| crystal | space group | case | method | remark | result |
|---|---|---|---|---|---|
| reaction Ti(CH3)(Cp)* → Ti(CH3)* + (Cp)* on Si-terminated C54-TiSi2(111) | - | - | harmonic transition-state theory on optB88-vdW//rev-vdW-DF2 | the same calculation in rev-vdW-DF2 missed its lab check on barriers | log10(k$_1$/s⁻¹), forward step, T = 200 °C 0.4; log10(k$_1$/s⁻¹), forward step, T = 300 °C 2.9; log10(k$_1$/s⁻¹), forward step, T = 400 °C 4.6 |
| t-ZrO$_2$ (112) slab in vacuum (P42/nmc, 8 cation layers) | - | planes indexed using lattice constants 3.6, 3.6, 5.2 Å, after adsorption of 1 NH$_3$ on each face of the 37 Å² cell | r2SCAN+rVV10 | not checked against measurements; it may have no barrier to the lower form; sensitive to the arrangement of H; only metastable | absolute difference in E$_{vac}$ between the top and bottom surfaces 0.14 eV; ionisation potential shift relative to the clean slab (measured from the bulk valence band maximum, averaged over the two faces) 1.08 eV |
| antipolar orthorhombic (Pbca) Hf0.5Zr0.5O2 with Ge on 3.12% of the cation sites | - | stress-free, one quasi-random Zr16Hf15GeO64 cell | r2SCAN+rVV10 | not checked against measurements | shortest lattice parameter of the pseudocubic cell 5.008 Å; second-longest pseudocubic lattice parameter 5.058 Å; longest pseudocubic axis 5.226 Å |
| gas-phase reaction SiF3(NHtBu) → SiF3(NH2) + Me2C=CH2 | - | - | CCSD(T)//PBE0-D3(BJ) | not checked against measurements | ΔH_298K for the reaction 64.0 kJ/mol |
| magnesium oxide (MgO) | Fm-3m | fluorine-hydrogen pair (F$_\text{O}$–H$_\text{i}$), net charge 0 e | DFT-r2SCAN | - | mean QTAIM charge q(Mg) of 3 atoms 2.1 Å from the centre of the defect 1.66 e; mean QTAIM charge q(Mg) of 3 atoms 2.4 Å from the centre of the defect 1.67 e; mean QTAIM charge q(O) of 3 atoms 3.0 Å from the centre of the defect -1.66 e; mean QTAIM charge q(O) of 3 atoms 3.2 Å from the centre of the defect -1.66 e; Bader charge of one Mg atom 3.5 Å from the defect center 1.67 e; Bader charge of one Mg atom 3.8 Å from the defect center 1.67 e |
| Ni⁻ formation from gaseous Ni(PH$_3$) by electron attachment with loss of neutral PH$_3$ | - | - | CCSD(T)//ωB97X-D3(BJ) | not checked against measurements; some of this molecule's thresholds have a large triples correction | thermochemical threshold at 0 K 0.13 eV |
| amorphous mixed oxide of indium, gallium and zinc in the atomic proportions 1:2:1 | - | In atom (bonded to 5 O; 3.27 Å from the defect) at an O vacancy holding two H (charge +2; as one H on metal and a hydroxyl; the missing O was bonded to 1 In, 2 Ga and 1 Zn; nearest metals Zn at 1.8 Å, In at 2.0 Å, Ga at 2.4 Å, Ga at 2.8 Å and Ga at 3.2 Å) | HSE06 on r2SCAN geometries | such values missed their lab check, which had only other elements; a learned potential made the glass; includes a lasting rearrangement of the glass | ¹¹⁵In quadrupolar coupling constant C_Q 174 MHz |
| interstitial Mg in amorphous WN | - | optimized from starting points in the largest free-volume pockets, avg. over sites | RPBE on r2SCAN geometries | the same calculation in r2SCAN missed its lab check; a learned potential made the glass; the glass settled further at some sites; other atoms move most in some hops; single hops understate the barrier to diffusion | lowest single-hop migration barrier 1.64 eV; saddle-point solution energy of the lowest-barrier hop vs. bulk Mg 0.75 eV |